First-principles data

At the transition-state theory on r²SCAN+rVV10 level, the reaction Ru(EtCp)2 → C14H17Ru* + H* (by C-H scission; Ru(EtCp)2 = bis(ethylcyclopentadienyl)ruthenium) at a full inhibitor layer of butylamine (bound by BuNH2 → C4H10N* + ½ H2; 6.1 per nm²), less one molecule per cell, on Cu (111), bare (10 Pa gas pressure, 1.48 nm² cell) (remark: not checked against measurements; an unconfirmed saddle; assumes that the H is carried off; with estimated vibrations) shows a log10 of the net rate per site in s⁻¹, ignoring competing reactions (150 °C) of -16.6, a log10 of the net rate per site in s⁻¹, ignoring competing reactions (250 °C) of -13.5 and a log10 of the net rate per site in s⁻¹, ignoring competing reactions (350 °C) of -11.4.
According to transition-state theory on ωB97M-V//r²SCAN+rVV10, the reaction Zr(NMe2)4 → Zr(NMe2)3* + NMe2* (Zr(NMe2)4 = tetrakis(dimethylamido)zirconium) on a-Al2O3 (7.2 OH/nm²) (10 Pa gas pressure, 1.11 nm² cell) (remark: r2SCAN+rVV10 missed its lab check on sticking probabilities; crowded by its periodic images; includes a surface proton's move; one patch of a glass that a learned potential made; other bonds change too; the product can fall back, so it assumes a further step that takes 1 s; the saddle may be that of another motion; the slab has a lower form; with estimated vibrations) has a log10 of the net rate per site in s⁻¹, ignoring competing reactions (150 °C) of -10.7, a log10 of the net rate per site in s⁻¹, ignoring competing reactions (250 °C) of -8.9, a log10 of the net rate per site in s⁻¹, ignoring competing reactions (350 °C) of -9.4 and a log10 of the net rate per site in s⁻¹, ignoring competing reactions (450 °C) of -11.0.
According to transition-state theory on r²SCAN+rVV10, the reaction O-H* + Ru(EtCp)(NC4H4) → O-Ru(EtCp)* + pyrrole (Ru(EtCp)(NC4H4) = (ethylcyclopentadienyl)(pyrrolyl)ruthenium) at a full inhibitor layer of acetic acid (bound by AcOH + OH* → C2H3O2* + H2O; 3.4 per nm²) on a-SiO2 (4.1 OH/nm²) (10 Pa gas pressure, 1.45 nm² cell) (remark: not checked against measurements; from a constrained structure, not a true saddle; one patch of a glass that a learned potential made; the separated products may be too high; the slab has a lower form; with estimated vibrations) has a log10 of the net rate per site in s⁻¹, ignoring competing reactions (150 °C) of -22.2, a log10 of the net rate per site in s⁻¹, ignoring competing reactions (250 °C) of -18.4 and a log10 of the net rate per site in s⁻¹, ignoring competing reactions (350 °C) of -15.8.
According to transition-state theory on r²SCAN+rVV10, the reaction Ge-H* + Hf(NMe2)4 → Ge-Hf(NMe2)3* + HNMe2 (Hf(NMe2)4 = tetrakis(dimethylamido)hafnium) on Si0.5Ge0.5(100)(2×1) at 1 ML H coverage (one H on each dimer atom) (10 Pa gas pressure, 1.22 nm² cell) (remark: this method missed its lab check on sticking probabilities; one random arrangement of the alloy) has a log10 of the net rate per site in s⁻¹, ignoring competing reactions (150 °C) of 1.3, a log10 of the net rate per site in s⁻¹, ignoring competing reactions (250 °C) of 0.6, a log10 of the net rate per site in s⁻¹, ignoring competing reactions (350 °C) of 0.1 and a log10 of the net rate per site in s⁻¹, ignoring competing reactions (450 °C) of -0.2.